Computed values

r²SCAN predicts that a Lu6Ni2Sn(011) slab (space group Immm, #71) (no spin) has a specific surface energy of 1.3 J/m².

r²SCAN predicts that a Li3Cu13(110) slab (space group Im-3m, #229) has a specific surface energy of 1.5 J/m².

r²SCAN gives a V4Al2CN(10-10) slab (space group P-3m1, #164) a specific surface energy of 2.1 J/m².

r²SCAN gives a CrB-type manganese monoboride(130) slab a specific surface energy of 3.0 J/m².